HISS gives C<sub>8</sub>H<sub>8</sub>BrNSe<sub>2</sub> (P2<sub>1</sub>, monoclinic) a calculated E<sub>g</sub>^dir of 2.620 eV.
AM05+SOC predicts that FeGe2 (I4/mcm) (+3% shear strain between [110] and [001]) has a magnetic moment per atom of 0.36 μB/atom.
MGGAC gives SnGeTe<sub>3</sub> (P-31m, trigonal) an average DOS within approximately ±0.2 eV of the Fermi level of 0.339 states/eV per atom.
TM predicts that Ti<sub>3</sub>MnFe<sub>2</sub> (P4/mmm, tetragonal) (remark: doubtful) has a magnetic moment per atom of 0.06 μB/atom.
vdW-DF-cx predicts that C<sub>16</sub>H<sub>28</sub>CuN<sub>2</sub>O<sub>2</sub> (C2/c, monoclinic) has a magnetic moment per atom of 0.02 μB/atom.
LAK gives AgSnBi<sub>2</sub>Te<sub>4</sub> (P2/m, monoclinic) (remark: doubtful: it includes the strain energy of another functional's geometry) an E<sub>form</sub> of -0.04 eV atom⁻¹.
PET-MAD-S 1.6 (machine-learned potential) gives tristrontium dinitride (R-3c, rhombohedral) a C<sub>44</sub> of 26.14 GPa, a Poisson's ratio ν<sub>H</sub> in the Hill approximation of 0.301, an aggregate compressional wave velocity V<sub>P</sub> of 4.549 km s⁻¹, an aggregate shear-wave velocity V<sub>S</sub> of 2.429 km s⁻¹ and a Debye characteristic temperature from elastic data of 285.9 K.
rVV10 predicts that SbI3 (P-31m) has a G<sub>H</sub> of 7.28 GPa, a VRH Young's modulus of 18.78 GPa, a C<sub>11</sub> of 30.33 GPa, a C<sub>12</sub> of 10.21 GPa and a C<sub>13</sub> of 8.11 GPa.
MACE-MPA-0 (machine-learned potential) predicts that Rb<sub>2</sub>Sb<sub>2</sub>OSe<sub>3</sub> (P1, triclinic) has an E<sub>form</sub> of -0.92 eV atom⁻¹.
PBEsol gives MnAl<sub>2</sub>Ge (P6<sub>3</sub>/mmc, hexagonal) an average DOS within approximately ±0.2 eV of the Fermi level of 0.456 states/eV per atom.
r2SCAN predicts that In<sub>3</sub>P<sub>2</sub>As (P-4m2, tetragonal) (ordering with P-4m2 symmetry, 22% of pairs unlike) has an E<sub>form</sub> of -0.37 eV atom⁻¹.
HSE06 predicts that Mo<sub>6</sub>Al<sub>7</sub> (R-3m, rhombohedral) (uniaxial [0001] strain of +2%) has an average DOS within approximately ±0.4 eV of the Fermi level of 0.440 states/eV per atom.
r2SCAN gives TaNb<sub>2</sub>Cu<sub>2</sub>Al<sub>7</sub> (Cm, monoclinic) an E<sub>form</sub> of -0.26 eV atom⁻¹.
GAM gives Cu3PS4 (P-43m) a lowest optical phonon frequency at Γ (imaginary shown as negative) of 55.76 1/cm.
RPA@r²SCAN gives KAsH<sub>4</sub> (C2, monoclinic) (remark: doubtful: it includes the strain energy of another functional's geometry) an E<sub>form</sub> of 0.04 eV atom⁻¹.
r2SCAN gives ordered InCuHfSe<sub>2.5</sub>S<sub>0.5</sub> (Pm, monoclinic) (uniaxial [100] strain of +1.5%) an elastic strain energy of 0.409 meV per atom and an applied uniaxial stress (σ > 0 for tension) of 0.400 GPa.